compound  space group  method  result
La2CuGa3Al4  P-4m2  r²SCAN  ħω_p (intraband, unscreened) 2.88 eV; smallest principal value of unscreened ħω_p 2.01 eV; lowest volume plasmon energy E$_{p}$ 13.68 eV; localised surface plasmon Q factor (−ε$_{1}$/ε$_{2}$) for 633 nm light 0.07; opaque-surface solar absorptance α$_{sol}$ 39 %; visible light transmittance of a 10 nm film 18 %
Ir4 Sc3 Sn1  R-3m  r²SCAN  ħω_p (intraband, unscreened) 3.48 eV; smallest principal value of unscreened ħω_p 3.41 eV; lowest volume plasmon energy E$_{p}$ 13.93 eV; opaque-surface solar absorptance α$_{sol}$ 46 %; visible light transmittance of a 10 nm film 30 %; hyperbolic window width 0.00 eV